Computed values

[r2SCAN] Ni2Al3 [P-3m1], O bound to the Al vacancy, the lowest of the inequivalent Al sites, O next to 3 Al, one Ni atom moved from its own site to a site of Al, including the vacancy's formation, O taken from O2 gas, removed Al referred to the pure element (remark: not checked against measurements): solution energy without ZPE correction = -0.13 eV, dissolution energy including zero-point vibrational energy = -0.11 eV
[rev-vdW-DF2 on r2SCAN+rVV10 geometries] hydrogen-free a-SiOC containing 9 at.% carbon (Si42C10O64 cell), one CO molecule, most stable location in one simulation box, center-to-nearest-atom distance in undisturbed glass: 3.15 Å, shortest contact: C···O 2.96 Å (remark: not checked against measurements; the glass is a bond-switching model; for the intact gas, which may also react with the glass): dissolution energy (referenced to the free gas, negative if favorable) = -0.31 eV
[PBEsol on r2SCAN geometries] extra La atom in amorphous SiO2 with one OH group per six Si, charge state +3, EF at midgap, averaged over the lowest-energy site of each cell (remark: not checked against measurements; the glass is a bond-switching model): formation energy in the La-rich limit (bulk La reference) = -0.75 eV, solution energy with a gas-phase La atom as reference = -5.50 eV
[r2SCAN+rVV10 on rescaled r2SCAN geometries] titanium [P6_3/mmc], B_i, lowest-energy site, B coordinated by 6 Ti, relative to α-rhombohedral B (remark: the same calculation in r2SCAN missed its lab check on heats of solution): solution energy without ZPE correction = -0.39 eV
[r2SCAN] an extra Sb atom in amorphous Ta2N, relaxed from the largest voids, mean over sites (remark: not checked against measurements; a learned potential made the glass; the glass settled further at some sites): formation energy in the Sb-rich limit (bulk Sb reference) = 0.41 eV
[rev-vdW-DF2 on r2SCAN+rVV10 geometries] HfSiO4 in non-crystalline form, one Ar atom, most stable location in one simulation box, center-to-nearest-atom distance in undisturbed glass: 2.63 Å, shortest contact: Ar···O 2.77 Å (remark: not checked against measurements; a learned potential made the glass): dissolution energy (referenced to the free gas, negative if favorable) = 0.13 eV
[r2SCAN+rVV10 on r2SCAN geometries] Sn atom dissolved interstitially in amorphous InGaZnO4, charge state +4, EF at midgap, averaged over the lowest-energy site of each cell (remark: not checked against measurements; a learned potential made the glass): formation energy in the Sn-rich limit (bulk Sn reference) = -3.59 eV, solution energy with a gas-phase Sn atom as reference = -6.97 eV
[PBE0-D3(BJ) on r2SCAN+rVV10 geometries] a-SiBCN containing 8 at.% H (Si28B24N54C8H10 cell), one CO2 molecule, most stable location in one simulation box, center-to-nearest-atom distance in undisturbed glass: 3.12 Å, shortest contact: O···H 2.53 Å (remark: not checked against measurements; the glass is a bond-switching model; for the intact gas, which may also react with the glass): dissolution energy (referenced to the free gas, negative if favorable) = -0.58 eV